Au$_4$Zr (I4/m) was studied in r²SCAN, where its lightness in the CIE L*a*b* color space equals 78, its a* value equals 4, its color parameter b* equals 1 and its CIELAB chroma equals 5. Within r2SCAN+rVV10, NaAg2Cl4 (Imma) is found to have a lightness in the CIE L*a*b* color space of 27, an a* value of 3, a color parameter b* of -1 and a CIELAB chroma of 3.